Crystal  System  Method  Remark  IP (bulk VBM, average of both sides) [eV]
slab model of the orthorhombic Pca21 HfO2 (110) surface (free-standing, 8 cation layers)  polar c axis, optimized in-plane lattice constants, as-cut surface areas used, unpassivated  HSE06 on r2SCAN+rVV10 geometries  this method missed its lab check; the k-mesh can miss a band edge  7.00